First-principles data

- TiMoSSe3 (#156): rev-vdW-DF2 density 5.591 g/cm³, mean distance to the nearest neighbour 2.510 Å, lattice constant a 3.343 Å, lattice constant c 12.66 Å, mean distance from the Ti site to its 6 nearest neighbours 2.541 Å